compound  space group  system  theory  remark  net magnetic moment μ [μB/atom]
Ni2W  P6/mmm  (10-10) surface plane, t_film = 3.5 Å  LDA  -  0.44
KNaRu2O6  C2/c  (001) surface, 13.7 Å film  BEEF-vdW  not the ground state  0.10
Ni3Pt2Co2  R-3m  (11-20) surface plane, t_film = 3.9 Å  r2SCAN  doubtful  1.06
CrAg2O2  -  slab model of the (10-10) surface, ~10 Å thick, outermost Ag replaced by Na  PBEsol  -  0.55
VSi2O6  C2/c  (001) surface plane, t_film = 10.0 Å  PBEsol  -  0.11
Tl2ReCl2Br4  C2/m  -  PBEsol+SOC  not the ground state  0.32
Ti3In2  R-3m  (10-11) surface, 7.8 Å film  PBEsol  -  0.25
Cu3Ni2Pt  P3m1  (11-20) surface plane, t_film = 3.9 Å  HISS  -  0.39
Pd3Fe  I4/mmm  (100) surface plane, t_film = 7.7 Å  WC  -  1.05
Ir3Cr  Pm-3m  (111) surface plane, t_film = 6.5 Å  BLYP  doubtful  0.31
NiCu2O3  Pmmn  -  LDA  not the ground state  0.27
VTa2O6  P42/mnm  (100) surface plane, t_film = 9.5 Å  HSE06  not the ground state  0.33